[rev-vdW-DF2 with HSE06 band edges] 1T-HfS2 in P-3m1, F on S's site, with the pure elements as reservoirs (remark: not checked against measurements): formation energy (EF = Eg/2) = -2.44 eV, favored charge state for the Fermi level at the gap center = 1 e
[r²SCAN+rVV10] individual W ad-atom on W(110) whose topmost layer has one in four atoms replaced by Pb (remark: the adatom is metastable, as it's lower once it enters or rearranges the surface; the added element's arrangement is assumed): shortest interatomic distance to W at the equilibrium adsorption site (lowest in energy) = 2.48 angstrom, vertical distance above the outermost atom of the clean surface, at the minimum-energy site = 1.01 angstrom, Bader charge in the ground-state adsorption site = -0.20 e, magnitude of the adatom's Hirshfeld magnetic moment (spin only) at the lowest-energy site = 0.00 μB
[RPBE] tetragonal RuAl₂ in I4/mmm: unit-cell parameter a = 3.168 angstrom, lattice parameter c = 8.524 angstrom
[ωB97X-D3(BJ)] gaseous Al(SiH3)2⁻, singlet, anion of: bis(silyl)aluminium: r(Al-Si) (center to ligand) = 2.526 angstrom, Si–Al–Si angle = 83 degrees
[DFT-LDA] a parallel bilayer of H-MoTe2 midway between AbA BcB and AbA CaC stacking, at +2% biaxial strain, sites lettered from the bottom, anions in capitals (remark: not checked against measurements): total energy relative to the AbA BcB configuration = 30.13 meV per unit cell, vertical separation between the closest atomic planes of neighboring layers = 3.455 angstrom
[r²SCAN+rVV10] Sn(NMe2)4 adsorbed on Si(111), with one H on each top Si atom, intact molecule, surface coverage 0.87 nm^-2 (remark: not checked against measurements): Ead (negative values indicate attraction to the surface) = -0.49 eV
[transition-state theory on optB88-vdW//r²SCAN+rVV10] Mo (110), bare, reaction Ta(NMe2)5 → Ta(NMe2)4* + NMe2* (Ta(NMe2)5 = pentakis(dimethylamido)tantalum), lateral cell area 1.12 nm², under 10 Pa of gas (remark: r2SCAN+rVV10 missed its lab check on sticking probabilities; the adsorbed molecule has a nearly broken bond; the saddle covers only part of the step; with estimated vibrations): log10(net TOF / s⁻¹) at 150 °C, without competing reactions = 2.7, log10(net TOF / s⁻¹) at 250 °C, without competing reactions = 4.0, log10(net TOF / s⁻¹) at 350 °C, without competing reactions = 4.0, log10(net TOF / s⁻¹) at 450 °C, without competing reactions = 2.9
[r²SCAN-D4//ωB97X-D3(BJ)] gas-phase dissociative electron attachment e⁻ + LiMe → Li + CH3⁻ (remark: not checked against measurements): thermochemical threshold at 0 K = 1.90 eV